Calculated properties

formula & system & method & remark & result \\
\hline
C on O's site with added H near the interface of amorphous Al2O3 on β-Ga2O3(-201) & 0.8 Å into β-Ga$_2$O$_3$ from interface 1 & HISS & one site in one model; the passivant doesn't stay bonded at the defect; includes a wider rearrangement of the stack; an unsure charge correction; the same calculation in HSE06 missed its lab check & ε(+5/+1) − E$_{VBM}$(β-Ga$_2$O$_3$) 3.41 eV \\
O vacancy with 2 N in place of 2 O beside it near the interface of amorphous SiO2 on β-Ga2O3(-201) & 1.0 Å into β-Ga$_2$O$_3$ from interface 1 & HISS & one site in one model; a metastable level in HSE06; the same calculation in HSE06 missed its lab check & ε(-1/-2) − E$_{VBM}$(β-Ga$_2$O$_3$) 4.80 eV \\